Computed values

| formula | symmetry | system | method | CBM depth below vacuum [eV] |
|---|---|---|---|---|
| InAl₂B₂As₅ (11-20) surface | No. 160 | 3.8 Å thick | DFT (PBEsol) | 4.11 |
| In₂Se (0001) surface | No. 194 | 5.6 Å thick | HSEsol+SOC | 3.59 |
| InMnVF6 | P312 | (11-20) surface, 8.2 Å film | HISS | 2.97 |
| Cs5CuSb2 | R-3m | (11-20) surface, 9.5 Å film | HSE06 hybrid DFT | 1.80 |
| AgPb₂ClBr₄ (100) surface | No. 12 | 5.9 Å thick | HSE06 hybrid DFT | 3.44 |
| Ba₃WO₆ (010) surface | No. 12 | 9.1 Å thick | r2SCAN meta-GGA | 2.53 |
| ullmannite-type IrSbSe (001) surface | No. 198 | 9.3 Å thick | vdW-DF-cx | 4.76 |
| ordered Sc₀.₅Al₀.₅N | - | film with its surfaces parallel to the (001) planes, ≈8-Å-thick layer, film plane {100} in the underlying cubic frame, outermost Sc exchanged for Ga | DFT (PBEsol) | 4.30 |